DFT results

Crystal; Space group; experiment; Method; Result
NiTeO4; No. 14; -; r2SCAN+U; "density 6.29 g/cm³; energy above competing phases -55 meV/atom"
LaAu4In2; No. 139; -; r2SCAN; "density 12.96 g/cm³; energy above competing phases 18 meV/atom; cohesive energy 3.77 eV/atom; states at Fermi level 0.29 per eV per atom"
La2(CN2)3; No. 15; -; r2SCAN; "density 4.27 g/cm³; energy above competing phases 22 meV/atom; cohesive energy 6.30 eV/atom"
δ′-Ti2N; -; Ti2N (P42/mnm): density 4.913 g/cm³ (X-ray density); r2SCAN; "density 4.83 g/cm³; energy above competing phases 16 meV/atom; cohesive energy 6.16 eV/atom; states at Fermi level 0.41 per eV per atom"